DFT results

Calculations on SnGeTeSe (Pmn21) (temperature: 900, bands: hse06, carriers: holes, doping: 19) with strained cells' levels (r2SCAN, without spin-orbit coupling) yield a hole deformation potential of 2.8 eV.

Calculations on LaSiN2F (C2221) with r2SCANh (remark: without LO-TO splitting) yield a highest-frequency Γ mode without LO–TO splitting of 908 cm⁻¹.

Calculations on Fe8Co3Ni (P4/mmm) with r2SCAN meta-GGA yield a maximum on-site magnetic moment of 3.03 μB, a saturation magnetisation μ_0M_s of 2.42 T, a magnitude of the spin polarisation P at the Fermi energy of 5 % and a ferromagnetic stabilization energy relative to the lowest competing magnetic order of 211 meV per magnetic atom.

Calculations on InSbTe3(001) (Pnma) with r2SCAN+rVV10 yield a surface energy of 0.14 J/m2.

Calculations on CaV2O6(110) (C2/m) with r2SCAN meta-GGA yield a surface energy of 0.67 J/m2.

Calculations on Zr12O23 (P1) (gap: G0W0, wavelength: 230, thickness: 500) with r2SCAN meta-GGA yield a theoretical Kane energy at the minimum direct band gap of 0.03 eV.

Calculations on Ti4VC5 (C2/m) with r2SCAN meta-GGA yield a heat of formation of -0.90 eV per atom.

With HSE06 hybrid DFT, we obtain for Cs2PtTe4Se12 (P-4b2) a theoretical VBM–CBM gap of 1.16 eV.

Calculations on Cd2Ni3TeO8 (P4332) with r2SCAN+U yield a bulk modulus B_0 of 152 GPa.

With r2SCAN meta-GGA, we obtain for MgZn2O3(11-20) (R3m) a surface energy of 1.28 J/m2.

With Boltzmann equation in PET-MAD, on a structure that the potential relaxed and DFT didn't, we obtain for LiZrNiIn (F-43m) (temperature: 300) a direction-averaged lattice thermal conductivity at 300 K from the phonon BTE with a machine-learning interatomic potential of 7.17 W/(m·K), a phonon thermal conductivity in the direction of highest conductivity at 300 K from Boltzmann transport calculations with an ML potential of 7.17 W/(m·K), a smallest eigenvalue of κ_lat (ML potential, phonon BTE, T = 300 K) of 7.17 W/(m·K), a max-to-min anisotropy ratio of the phonon thermal conductivity at 300 K from BTE calculations with a machine-learned force field of 1.00, a mean phonon thermal conductivity κ_ph at 300 K for isotopically pure material (Boltzmann transport, machine-learned force field) of 7.56 W/(m·K) and a mean relative phonon linewidth at 300 K (BTE, machine-learning potential) of 0.85 %.

Calculations on Ba2AuP (Fm-3m) with r2SCAN meta-GGA yield an average volume per atom of 30.6 Å³ per atom.

Calculations on NaNb2CS2 (P63/mmc) with GGA-PBEsol yield a heat of formation of -1.05 eV per atom.

Calculations on MgMnB4 (Pbam) with r2SCAN meta-GGA yield a maximum on-site magnetic moment of 1.71 μB, a saturation magnetisation μ_0M_s of 0.00 T, a magnitude of the spin polarisation P at the Fermi energy of 0.00 % and a ferromagnetic stabilization energy relative to the lowest competing magnetic order of -51 meV per magnetic atom.

Calculations on NiPd3O8 (C2/m) with r2SCAN meta-GGA yield an average volume per atom of 10.0 Å³ per atom.

With linear response in r2SCAN, we obtain for C14 Laves phase TmRe2 an electron-phonon coupling parameter λ_el-ph of 0.68.